W(110) at a terrace loading of 0.9 Cl/nm², etch step *WCl2 + *Cl → WCl3(g) (the W is an adatom, and takes Cl from the terrace), surface unit cell of 1.13 nm² | transition-state theory on RPBE//r²SCAN+rVV10 (remark: not checked against measurements; a higher saddle may lie on the way; the products lie above the transition state) | log10 of the rate constant for crossing the barrier (in s⁻¹) at 25 °C: -7.2 | log10 of the rate constant for crossing the barrier (in s⁻¹) at 250 °C: 1.6 | log10 of the rate constant for crossing the barrier (in s⁻¹) at 600 °C: 6.2
hydroxylated rutile SnO2(110), with 4.7 terminal OH and 4.7 bridging OH per nm², etch step *Sn + *OH + HF(g) + HF(g) → *Sn-F + HF(g) + H2O(g) (HF turning OH into H2O, with a second HF as the proton's relay), 1.29 nm² cell | transition-state theory on HSE06-D3(BJ)//r²SCAN+rVV10 (remark: not checked against measurements; sensitive to the slab's thickness; the products lie above the transition state) | log10(k/s⁻¹) for barrier crossing from the adsorbed state at 25 °C: -3.4 | log10(k/s⁻¹) for barrier crossing from the adsorbed state at 250 °C: 3.1 | log10(k/s⁻¹) for barrier crossing from the adsorbed state at 600 °C: 6.4
Si$_3$N$_4$(0001) (β phase) covered by NH$_2$ at 6.0 per nm² and NH at 6.0 per nm², etch step (*N)2(*NH)Si(NH2) + HF(g) + HF(g) → (*N)(*NH)SiF(NH2) + *NH + HF(g) (HF breaking the Si-N back bond (to *N), with a second HF as the proton's relay), surface unit cell of 1.50 nm² | transition-state theory on RPBE//r²SCAN+rVV10 (remark: r2SCAN+rVV10 missed its lab check on barriers; a higher saddle may lie on the way; the products lie above the transition state; the saddle covers only a later part of the step) | log10(k/s⁻¹) from the adsorbed state at 25 °C: -25.0 | log10(k/s⁻¹) from the adsorbed state at 250 °C: -8.9 | log10(k/s⁻¹) from the adsorbed state at 600 °C: -0.3
α-cristobalite SiO2(101) with 4.9 single silanols per nm², reaction O-InMe(dmp)* + H2O → O-In(OH)(dmp)* + CH4 (co-reactant's ligand exchange; following O-H* + InMe2(dmp) → O-InMe(dmp)* + CH4; the grafted In is bonded to one O of the surface; dmp = 3-dimethylaminopropyl), 1.63 nm² cell | transition-state theory on HSE06-D3(BJ)//r²SCAN+rVV10 (remark: r2SCAN+rVV10 missed its lab check on barriers) | log10(k/s⁻¹) from the adsorbed state at 300 °C: 1.1 | log10(k/s⁻¹) from the adsorbed state at 400 °C: 2.7
hydroxylated bixbyite Y$_2$O$_3$(111) surface with a bridging OH density of 3.1 nm⁻², reaction O-H* + WF6 → O-WF5* + HF (first ligand exchange), surface cell area 1.94 nm² | transition-state theory on rev-vdW-DF2//r²SCAN+rVV10 (remark: r2SCAN+rVV10 missed its lab check on barriers; a higher saddle may lie on the way; a more strongly bound state lies off this path; other bonds change too) | log10(k/s⁻¹) from the adsorbed state at 100 °C: -6.8 | log10(k/s⁻¹) from the adsorbed state at 200 °C: -2.7 | log10(k/s⁻¹) from the adsorbed state at 300 °C: -0.1 | log10(k/s⁻¹) from the adsorbed state at 400 °C: 1.8
otherwise H-covered 4H-SiC(000-1) with bilayer steps, reaction BH2* → BH* + H* (decomposition of an adsorbed fragment; the group's H moves to a surface Si atom that is two bonds from its site) at two neighbouring atoms of a step's edge (Si-BH2 and bare Si), 2.62 nm² cell | transition-state theory on RPBE//r²SCAN+rVV10 (remark: r2SCAN+rVV10 missed its lab check on barriers; a higher saddle may lie on the way) | log10 of the rate constant in s⁻¹ at 1100 °C: 9.9 | log10 of the rate constant in s⁻¹ at 1350 °C: 10.3 | log10 of the rate constant in s⁻¹ at 1600 °C: 10.6
2×1-reconstructed Ge(001), otherwise H-terminated, reaction F* + H* → HF(g) (recombinative desorption) at the two atoms of one dimer (Ge-F and Sn-H), surface cell area 2.56 nm² | transition-state theory on HSE06-D3(BJ)//r²SCAN+rVV10 with a ωB97M-V cluster correction (remark: r2SCAN+rVV10 missed its lab check on barriers) | log10 of the rate constant in s⁻¹ at 300 °C: -3.5 | log10 of the rate constant in s⁻¹ at 400 °C: -1.0 | log10 of the rate constant in s⁻¹ at 500 °C: 0.8
amorphous InGaZnO$_4$ surface with 6.9 OH groups per square nanometer, reaction OH* + MeOH → OMe* + H2O (surface group's replacement), 1.16 nm² surface cell | transition-state theory on r²SCAN+rVV10 (remark: not checked against measurements; one patch of a glass that a learned potential made; the barrier may be largely the molecule's release from another site; the products lie above the transition state) | log10(k/s⁻¹) from the adsorbed state at 400 °C: 7.2
Si(100)-(2×1), with one I on each dimer atom, etch step (*Si)2(*SiI)SiI + Br(g) → (*Si)2SiIBr + *SiI• (Br• breaking the Si-Si dimer bond), 1.18 nm² cell | transition-state theory on HSE06-D3(BJ)//r²SCAN+rVV10 (remark: this method missed its lab check on barriers; includes the strain of a crowded layer; semilocal DFT tends to lower or remove radicals' barriers) | log10(k/s⁻¹) from the adsorbed state at 25 °C: -3.2 | log10(k/s⁻¹) from the adsorbed state at 250 °C: 3.2 | log10(k/s⁻¹) from the adsorbed state at 600 °C: 6.7
unmodified ($\bar{1}$11) face of monoclinic-phase ZrO$_2$, ligand transfer O* + COCl2 → O-COCl* + Cl*, which hands Cl to a top Zr atom (originally bonded to 6 O), surface unit cell of 1.33 nm² | transition-state theory on r²SCAN+rVV10 (remark: not checked against measurements; a lower path may exist) | log10(k/s⁻¹) from the adsorbed state at 150 °C: 10.3 | log10(k/s⁻¹) from the adsorbed state at 250 °C: 10.7 | log10(k/s⁻¹) from the adsorbed state at 350 °C: 11.0
hydroxylated anatase TiO$_2$(001) surface with a terminal OH density of 4.7 nm⁻², reaction O-H* + TiCp(OMe)3 → O-Ti(C5H5)(OMe)2* + MeOH (first ligand exchange), surface cell area 1.28 nm² | transition-state theory on HSE06-D3(BJ)//r²SCAN+rVV10 (remark: r2SCAN+rVV10 missed its lab check on barriers; a higher saddle may lie on the way; a lower path may exist) | log10(k/s⁻¹) from the adsorbed state at 100 °C: 7.0 | log10(k/s⁻¹) from the adsorbed state at 200 °C: 8.3 | log10(k/s⁻¹) from the adsorbed state at 300 °C: 9.1 | log10(k/s⁻¹) from the adsorbed state at 400 °C: 9.7
hydroxylated α-Al2O3(0001), with 15.3 bridging OH per nm², reaction O-H* + AsCl3 → O-AsCl2* + HCl (first ligand exchange), 1.37 nm² cell | transition-state theory on r²SCAN+rVV10 (remark: this method missed its lab check on barriers) | log10(k/s⁻¹) from the adsorbed state at 400 °C: 9.2